We ran r2SCAN on PtGaO4 (I41md) and found that its magnetic moment per atom is 0.17 μB per atom.

When SnTiBa2O6 (Fm-3m) is calculated with HSE06, the calculated energy gap is 4.58 eV.

When cubic CdO2 is calculated with HSE06, the formation enthalpy is -0.52 eV atom⁻¹.

When Hf2Pt3 (I4/mmm) is calculated with r²SCAN+rVV10, the shear modulus of elasticity is 72 GPa and the Young's modulus is 194 GPa.